Calculated properties

substitutional indium (In_Al) near the interface in an amorphous Al2O3-on-In3GaZn2O8 stack, both layers amorphous, site in the amorphous Al2O3 film, 1.0 Å off interface 2, CN = 5 (O); HISS (remark: one site in one model; shallow levels aren't counted); lowest-formation-energy charge state across the whole amorphous In3GaZn2O8 band gap: 0.00 e